Computed values

Formula & Symmetry & System & Functional & Remark & Result \\
\hline
GaAs & - & pair made of Be on the Ga site and Se on the As site, charge 0, C3v symmetry, atom: the defect's Be, with 3 As and 1 Se as neighbours & r2SCAN meta-GGA & - & largest wavenumber from the one-atom partial Hessian (rest of the lattice frozen) 472 cm⁻¹; single-atom vibrational frequency along the axis of intermediate stiffness with all other atoms frozen 472 cm⁻¹; lowest vibrational wavenumber from the single-atom partial Hessian (all other atoms frozen) 357 cm⁻¹ \\
cubic Y2O3 & Ia-3 & Hf on Y's site next to interstitial O, charge -2, C1 symmetry, atom: the defect's O, with 1 Hf, 3 Y and 6 O as neighbours & r2SCAN meta-GGA & - & largest wavenumber from the one-atom partial Hessian (rest of the lattice frozen) 559 cm⁻¹; single-atom vibrational frequency along the axis of intermediate stiffness with all other atoms frozen 503 cm⁻¹; lowest vibrational wavenumber from the single-atom partial Hessian (all other atoms frozen) 423 cm⁻¹ \\
zinc-blende ZnS & F-43m & S on Zn's site, charge 0, C3v symmetry, atom: the defect's S, with 3 S as neighbours & PBEsol at r2SCAN's lattice & the structure may be metastable in r2SCAN; the structure changed as it relaxed; may depend on the cell's size and k-points & largest wavenumber from the one-atom partial Hessian (rest of the lattice frozen) 242 cm⁻¹ \\
α-Al$_2$O$_3$ & - & pair made of N on the O site and Y on the Al site, charge +1, C1 symmetry, atom: the defect's N, with 1 O, 3 Al and 1 Y as neighbours & PBEsol at r2SCAN's lattice & - & largest wavenumber from the one-atom partial Hessian (rest of the lattice frozen) 727 cm⁻¹ \\
CuAu-I ordered InGaAs2 & P-4m2 & C on As's site next to C on As's site, In and Ga in alternate (001) planes (the real alloy is mostly random), charge +2, C1 symmetry, atom: the other of the defect's two C, with 1 C and 1 Ga as neighbours & r2SCAN meta-GGA & - & largest wavenumber from the one-atom partial Hessian (rest of the lattice frozen) 1389 cm⁻¹; single-atom vibrational frequency along the axis of intermediate stiffness with all other atoms frozen 271 cm⁻¹; lowest vibrational wavenumber from the single-atom partial Hessian (all other atoms frozen) 235 cm⁻¹ \\
rhombohedral LaAlO$_3$ & - & Si on the Al site, charge +1, S6 symmetry, atom: the defect's Si, with 6 O as neighbours & RPBE at r2SCAN's lattice & - & largest wavenumber from the one-atom partial Hessian (rest of the lattice frozen) 479 cm⁻¹ \\
wurtzite AlN & P63mc & Be on Al's site, charge 0, C3v symmetry, atom: the defect's Be, with 3 N as neighbours & r2SCAN meta-GGA & - & largest wavenumber from the one-atom partial Hessian (rest of the lattice frozen) 634 cm⁻¹; single-atom vibrational frequency along the axis of intermediate stiffness with all other atoms frozen 633 cm⁻¹; lowest vibrational wavenumber from the single-atom partial Hessian (all other atoms frozen) 457 cm⁻¹ \\